Simulation summary

When the (11-20) surface plane of NbZr3C2N2 (P-6m2) (4.8 Å slab) is calculated with HSE06, the theoretical Eg is 0.0 eV.

We ran r²SCAN+D3(BJ)-ATM on BaTiV2O8 (P-3m1) and found that its theoretical largest gap near EF is 2.681 eV and its theoretical E_gap (HOMO-LUMO) is 2.681 eV.

We ran vdW-DF-C09 on La-site Ca (Ca_{La}) (15-fold site) in Sn5Pd2La4 (C2/m) (1-in-12 replacement) (remark: doubtful: it includes the strain energy of another functional's geometry) and found that its substitution energy is 0.5 eV.

We ran LDA on a neutral H interstitial (H_{i}) in RhSrF6 (R-3m) (24-atom supercell) and found that its electronic density of states near the Fermi level (within about 0.4 eV) is 0.639 states/eV per atom, its spin polarization near the Fermi level is -29.55 %, its total spin magnetic moment of the cell is 1.788 Bohr magnetons and its highest spin magnetic moment among all atomic sites is 0.557 Bohr magnetons.